Calculated properties

Task: estimate the r²SCAN ΔSCF on HSE06 geometries result for an Al atom (bonded to 1 O at 1.76 Å, 2 N at 1.85 to 1.87 Å and 1 F at 1.91 Å; bonded to the added F; 0.8 Å into the Al0.25Ga0.75N from the interface at the Ga face (0001) of Al0.25Ga0.75N) at an N vacancy with added F (charge +2; 1.4 Å into the Al0.25Ga0.75N from the interface at the Ga face (0001) of Al0.25Ga0.75N) in a stack of Al2O3/Al0.25Ga0.75N(0001) interface (remark: atoms' shifts narrowly missed their lab check; one small model of the interface; the glass has partly ordered; the frozen core made Al's shifts 12% off in test molecules).
Answer: Al 2p BE shift vs. the same atom without the defect 1.53 eV

Q: What does HSE06 ΔSCF give for an Al atom (bonded to 4 O at 1.71 to 1.81 Å; 1.9 Å from the defect's centre; 1.9 Å into the amorphous Al2O3 from the interface) at an O vacancy (charge +2; at the interface) in a stack of Al2O3/cation-terminated In0.5Ga0.5As(001) (remark: atoms' shifts narrowly missed their lab check; one small model of the interface; the alloy is an ordered stand-in; the frozen core made Al's shifts 12% off in test molecules)?
A: The Al 2p core-level shift with respect to the mean binding energy in the interior of a-Al2O3 without the defect is 0.30 eV.

Task: estimate the PBEsol ΔSCF on HSE06 geometries result for an Al atom (bonded to 4 O at 1.75 to 1.79 Å; 3.2 Å from the defect's centre; 1.7 Å into the amorphous Al2O3 from the interface) at a Si dangling bond (backed by two Si and one O) with P in place of the Si (charge -1; spin moment 1 μB; 0.8 Å into the Si from the interface) in a stack of Al2O3/Si(001) (remark: atoms' shifts narrowly missed their lab check; one small model of the interface; the mean of any spin-split line; includes a wider rearrangement of the stack; the frozen core made Al's shifts 12% off in test molecules).
Answer: Al 2p BE shift vs. the same atom without the defect -0.48 eV

Task: estimate the PBEsol ΔSCF on r²SCAN geometries result for Al on La's site next to a vacancy of O in hexagonal La2O3 (space group P-3m1) (charge 0, on the O site with 4 La at 2.37 to 2.45 Å, atom: Al with 3 O at 1.84 to 1.86 Å, part of the defect) (remark: such values missed their lab check, which had only other elements).
Answer: Al 2p core-level binding energy shift relative to substitutional Al on the La site in charge state 0 -0.72 eV

Q: What does r²SCAN ΔSCF give for the Zr_Al–N_i pair in AlN (charge -2, atom: Al with 5 N at 1.94 to 2.01 Å, 1.9 Å from the defect) (remark: such values missed their lab check, which had only other elements)?
A: The Al 2p XPS chemical shift relative to the defect-free host is -1.27 eV, the initial-state contribution to the Al 2p core-level shift relative to the perfect crystal is -1.14 eV and the ΔEB(Al 2p) due to final-state effects (vs. the pristine host) is -0.13 eV.

Task: estimate the PBEsol ΔSCF on r²SCAN geometries result for Cu_Al in rhombohedral AlLaO3 (charge -2, atom: Al with 6 O at 1.80 to 1.93 Å, 3.9 Å from the defect) (remark: such values missed their lab check, which had only other elements).
Answer: Al 2p XPS chemical shift relative to the defect-free host -0.47 eV

Q: What does PBEsol ΔSCF on HSE06 geometries give for an Al atom (bonded to 2 O at 1.77 to 1.79 Å, 1 C at 1.97 Å and 1 Al at 2.59 Å; 2.0 Å from the defect's centre; 1.1 Å into the amorphous Al2O3 from the interface at the C face (000-1) of 4H-SiC) at an O vacancy (charge -1; spin moment 1 μB; 1.8 Å into the amorphous Al2O3 from the interface at the C face (000-1) of 4H-SiC) in a stack of Al2O3 on 4H-SiC(0001) (remark: atoms' shifts narrowly missed their lab check; one small model of the interface; the mean of any spin-split line; the frozen core made Al's shifts 12% off in test molecules)?
A: The Al 2p core-level shift with respect to the mean binding energy in the interior of a-Al2O3 without the defect is -1.89 eV.

Task: estimate the PBEsol ΔSCF on r²SCAN geometries result for an Al atom (bonded to 6 O at 1.76 to 2.17 Å; bonded to the added O; 3.6 Å into the amorphous Al2O3 from the electrode's outer plane) at interstitial O (1.4 Å outside the electrode's outer plane) in a stack of W(110)/a-Al2O3/W(110) (+6.2 O/nm²) (remark: atoms' shifts narrowly missed their lab check; one small model of the interface; the stack has a lower, rebuilt form; the shift's zero is unsure by a few tenths of an eV; the frozen core made Al's shifts 12% off in test molecules).
Answer: Al 2p BE shift (reference: mean peak position in defect-free amorphous Al2O3, 3–5.5 Å from the metal) -0.22 eV, initial-state term of ΔEB(Al 2p) relative to the mean EB at 3–5.5 Å from the metal in defect-free amorphous Al2O3 -0.32 eV and Al 2p final-state shift relative to the mean line of defect-free amorphous Al2O3 between 3 and 5.5 Å from the metal 0.10 eV